| crystal | space group | functional | remark | net magnetization [Bohr magnetons per atom] |
|---|---|---|---|---|
| Ag2HfTiO5 | Cmm2, orthorhombic | r2SCAN meta-GGA | - | 0.00 |
| BiThO3 | C2/m | r2SCAN meta-GGA | - | 0.00 |
| Li6O2(O2) | C2, monoclinic | r2SCAN meta-GGA | - | 0.00 |
| BaMnCrO6 | Pmc21, orthorhombic | r²SCAN+U | - | 0.00 |
| WRe2Os2C2 | P63/mmc, hexagonal | r2SCAN meta-GGA | - | 0.00 |
| Ni2MoS5 | P-6m2 | r²SCAN+rVV10 | the magnetic order is undecided | 0.13 |
| perovskite LuMnO3 | - | r2SCAN meta-GGA | - | 0.00 |
| Ga2SiO5 | P321 | r2SCAN meta-GGA | - | 0.00 |